Simulation summary

PBEsol run on Hf3C2 (space group P63/mmc) finished: density of states N(E) averaged over approximately E_F ± 0.2 eV = 0.250 states/eV per atom
revTPSS run on tetragonal MoH (space group P4_2/mmc, #131) finished: density of states N(E) averaged over approximately E_F ± 0.2 eV = 0.571 states/eV per atom, Fermi-surface average of v_F = 4.807 10⁵ m/s
r²SCAN run on trigonal ordered ZnS0.75Te0.25 (space group P3m1, #156) finished: volume per atom = 21.7 Å^3/atom
HSE06@PBE run on tetragonal BiOCl (space group P4/nmm, #129), +3% [110] uniaxial strain finished: theoretical E_g^dir = 3.823 eV [expt.: unstrained BiOCl (P4/nmm): smallest direct gap = 3.5 eV (298 K, optical absorption)]
PBEsol run on orthorhombic Sc2ZrAs2S2 (space group Pmmm, #47), +3% equibiaxial strain in (010), other strain components zero finished: avg. NN distance r_NN = 2.639 Å, smallest first-neighbour distance of arsenic = 2.636 Å, d_max from As to its first coordination shell = 2.730 Å
PBE+D3(BJ) run on trigonal V3S4Se2 (space group P-3m1, #164) (remark: doubtful) finished: net magnetization = 0.14 Bohr magnetons per atom
PBE run on Hf2TiS6, two-dimensional (2D) nanosheet finished: E_vac − E_VBM = 6.43 eV
PET-MAD-S 1.6 (machine-learned potential) run on trigonal In2GaPSb2 (space group P3m1, #156) finished: E_f = -0.24 eV per atom